Simulation summary

Calculations on the point defect Ge_Sn (site 1 of 2) in monoclinic Sn2SrBaSe4 (P2/m) (substituted fraction x = 1/8) with HSE06 (remark: doubtful: it includes the strain energy of another functional's geometry) yield a ΔE_sub of 0.6 eV.
With PBEsol, we obtain for the point defect Al_Si (site 1 of 2) in tetragonal ordered Ge0.6Si0.4 (I-4m2) (substituted fraction x = 1/20) a ΔE_sub of 0.4 eV.
With r2SCAN, we obtain for Se substituting for In (site 1 of 2) in InSb-IV (Cmcm) (1 in 12) (remark: doubtful: it includes the strain energy of another functional's geometry) a ΔE_sub of -0.2 eV.
Calculations on the point defect Bi_Zr in monoclinic Nb2Zr4C3N3 (C2/m) (substituted fraction x = 1/12) with PBEsol yield a ΔE_sub of 7.4 eV.
With r2SCAN, we obtain for the point defect Ta_V in cubic VCsN2 (Fd-3m) (substituted fraction x = 1/8) a ΔE_sub of -0.5 eV.
With OFR2, we obtain for the point defect Cu_Ge in trigonal Al3ZnCa3Ge2 (P31m) (substituted fraction x = 1/6) (remark: doubtful: it includes the strain energy of another functional's geometry) a ΔE_sub of 1.2 eV.
Calculations on Sn substituting for Al in NbRu2Al (Fm-3m) (1 in 8) with rVV10 (remark: doubtful: it includes the strain energy of another functional's geometry) yield a ΔE_sub of 1.7 eV.
Calculations on the point defect S_O in cubic In2SrO4 (Fd-3m) (substituted fraction x = 1/16) with r2SCAN+D3(BJ)-ATM yield a ΔE_sub of 1.9 eV.